DFT results

## B2PSb in P-4m2, +3.38% shear strain between [110] and [001]
LDA results
energy relative to the unstrained cell: 6.734 meV/atom
shear stress: 4.510 GPa

## monoclinic LaNa2Se4Y in No. 10
HSE06 results
theoretical band gap: 2.81 eV

## La2InSi in P4/mmm, on the lattice of La2InGa
r2SCAN results
mean distance to the nearest neighbour: 3.268 Å
mean distance from the Si site to its 8 nearest neighbours: 3.180 Å

## rhombohedral AuRhSe2 in No. 166
r2SCAN results
remark: doubtful: two programs disagree under PBEsol
volume: 22.0 Å³/atom

## cubic Ba4SeTe3 in No. 221
r2SCAN results
volume: 42.3 Å³/atom

## cubic Ca6S6Se2Sn in No. 225
PBEsol results
remark: doubtful
mean electronic relative permittivity: 5.429
long-wavelength refractive index (mean over directions): 2.330

## tetragonal KNaP2Zn2 in No. 99
PET-OMat-S (machine-learned potential) results
remark: without LO-TO splitting
highest zone-center phonon: 277 cm-1

## triclinic Ge3O2Se4 in No. 1, under biaxial strain of +2.4% in the (010) plane
PET-OMAD-S (machine-learned potential) results
volume: 23.3 Å³/atom

## tetragonal Mo3Nb5 in No. 123, under biaxial strain of -2% in the (100) plane
PBEsol results
remark: without LO-TO splitting
highest zone-center phonon: 266 cm-1

## cubic Pt3Si in No. 221
PBEsol results
volume: 14.4 Å³/atom

## orthorhombic MnO6Pd2Pt in No. 65
r2SCAN results
density: 8.260 g/cm³
mean distance to the nearest neighbour: 2.006 Å
lattice constant a: 7.130 Å
lattice constant b: 9.927 Å
lattice constant c: 3.175 Å
mean distance from Pt to its 4 nearest neighbours: 1.947 Å

## MgAgP in P4/nmm
LDA results
shear modulus (Hill average): 37.00 GPa
Young's modulus (Hill average): 98.19 GPa
elastic constant C11: 146.3 GPa
elastic constant C12: 48.80 GPa
elastic constant C13: 79.31 GPa
elastic constant C33: 150.7 GPa